With DFT-PBEsol, we obtain for H diffusion along the Σ9 (114)[1-10] symmetric tilt grain boundary in fcc Rh (remark: the same calculation in r2SCAN missed its lab check) an activation energy for migration of interstitial H along [1$\bar{1}$0] of 0.21 eV and an activation energy for migration of interstitial H along [22$\bar{1}$] of 0.71 eV.

Calculations on lattice diffusion of H in Al with DFT-PBEsol (remark: the same calculation in r2SCAN missed its lab check) yield a diffusion barrier of interstitial H of 0.17 eV.

With DFT-PBEsol, we obtain for lattice diffusion of H in Mo (remark: the same calculation in r2SCAN missed its lab check) a diffusion barrier of interstitial H of 0.16 eV.